Simulation summary

| crystal | space group | case | method | remark | a_iso(¹⁴N) [MHz] | ¹⁴N anisotropic hyperfine constant b (A∥ = a + 2b) [MHz] |
|---|---|---|---|---|---|---|
| wurtzite AlN | P63mc | O on N's site next to O on N's site, charge +1, spin 1/2, about Cs symmetry, nucleus: N with 4 Al at 1.88 to 1.89 Å, 1.88 Å from the atom with the most spin | r2SCAN on HSE06 geometries | this charge is never the stable one; in a test radical the isotropic part was over 25% off the all-electron value | 28.5 | 1.95 |